Computed values

Within transition-state theory on CCSD(T)//PBE0-D3(BJ) with Lindemann falloff, the gas-phase reaction Si(CH3)3(OC(CH3)(CHC(CH3)(O))) → Hacac + Si(CH2)(CH3)2 (Hacac: acetylacetone (enol)) (remark: the same calculation in ωB97M-V missed its lab check on main-group rates) is found to have a log10(k_uni/s⁻¹) at 300 °C, 100 Pa N2 buffer gas of -14.6.